r2SCAN+rVV10 gives the polar o-phase of ZrO$_2$ (Pca2_1) with Sn substituting 6.25% of the cations and 1.56% of the O sites left vacant without charge compensation (stress-free, one quasi-random Zr30Sn2O63 cell) (remark: not checked against measurements) a mean static relative permittivity at constant strain of 25.6, a direction-averaged optical permittivity of 5.14, a static relative permittivity ε$_r$ along the long axis a at constant strain of 21.6, a static dielectric constant along b at fixed strain of 26.8 and a static dielectric constant along the polar c axis at fixed strain of 28.5.